DFT results

We ran r²SCAN on TiNiSi4 in P4/mmm, #123 (+1.6% biaxial strain in the (100) plane) and found that its mean density of states in a window of roughly ±0.2 eV centred on EF is 0.351 states/eV per atom, its direction-averaged Drude plasma frequency is 3.958 eV, its direction-averaged resistivity scaling figure of merit (ρ0λ) is 16.54 10⁻¹⁶ Ω m², its elastic strain energy is 6.976 meV/atom and its average in-plane normal stress (+ tensile, − compressive) is 4.734 GPa.

When strontium aluminate in C2, #5 (+0.75% biaxial strain in the (010) plane) is calculated with GGA-PBEsol, the elastic strain energy is 0.646 meV/atom and the average in-plane normal stress (+ tensile, − compressive) is 1.004 GPa.

We ran rMS-RPBEl on Mg3HgO4 in P4/mmm, #123 and found that its ΔHf is -1.79 eV/atom.

When Ni2AuGa in Fm-3m, #225 is calculated with AM05 (remark: without LO-TO splitting), the highest optical phonon frequency at Γ is 219 cm⁻¹.

When Rb2K2HgP2 in R-3m, #166 is calculated with BLYP, the average electron effective mass is 0.28 m_0.

We ran GGA-PBEsol on AuBiOTe in Cmme, #67 (at 1.5 GPa) and found that its atomic volume is 20.8 Å³/atom.

When NiPt3Au4 in R-3m, #166 is calculated with EAM (force field), the θD from elastic constants is 202.5 K.

When AgBC4P2N2 in Cmm2, #35 is calculated with GGA-PBEsol, the a-axis lattice constant is 8.055 Å, the lattice constant b is 9.027 Å, the lattice parameter c is 6.032 Å, the mass per unit volume is 1.944 g/cm^3 and the nearest-neighbor distance averaged over all atoms is 1.457 Å.

When BaPtCu in P-6m2, #187 (on the lattice of BaPtZn) is calculated with rSCAN, the mean density of states in a window of roughly ±0.2 eV centred on EF is 0.367 states/eV per atom and the Fermi velocity averaged over the Fermi surface is 6.514 10⁵ m/s.

When SnSi4C5 in Imm2, #44 is calculated with GGA-PBEsol, the maximum zone-centre vibrational frequency of the computational cell is 863.4 cm⁻¹ and the directionally averaged hole effective mass (harmonic mean) is 0.581 m_0.

When CdZn3O4 in R-3m, #166 is calculated with GGA-PBEsol, the bulk modulus B0 is 176 GPa.

We ran HSE on Ba3SSe2 in Immm, #71 and found that its calculated lowest direct band-gap energy E_dir is 3.043 eV.

We ran GGA-PBEsol on Ba3STe2 in I4/mmm, #139 and found that its θD from elastic constants is 194.3 K.

We ran r2SCAN+D3(BJ) on alpha-Bi2SeO5 in Aem2, #39 (-1.6% biaxial strain in the (100) plane) and found that its maximum first-shell O–neighbour separation r_max is 2.431 Å and its strain along the (100) plane normal is 1.420 %.

When Ti2GaN in R-3m (+0.75% shear strain between [1-100] and [0001]) is calculated with PET-OMat-S (machine-learned potential), the softest optical mode frequency at q = 0 (negative if unstable) is 128.4 cm⁻¹.

We ran r²SCAN on Au4Ag2ZnCd in I4/mmm, #139 (+2% uniaxial strain along [110]) and found that its a-axis lattice constant is 4.231 Å, its lattice parameter c is 15.50 Å, its mass per unit volume is 14.15 g/cm^3, its nearest-neighbor distance averaged over all atoms is 2.849 Å, its shortest bond length from Zn to its first coordination sphere is 2.829 Å and its maximum first-shell Zn–neighbour separation r_max is 3.028 Å.